LDA (VWN) run on ScTiNi2 (P4/mmm) finished: calculated band-gap energy = 0.0 eV
AM05 run on AgCd2AlSe4 (P1), P1 order with 58% unlike pairs (remark: doubtful: it includes the strain energy of another functional's geometry) finished: ΔEf = -0.5 eV per atom
HISS run on ordered Hf1.5Ti1.5Ir (R32) finished: DOS near EF (about ±0.2 eV) = 0.772 states/eV per atom
mBEEF run on MgLaNi2Sb2 (P-3m1) finished: mean atomic volume = 20 Å3/atom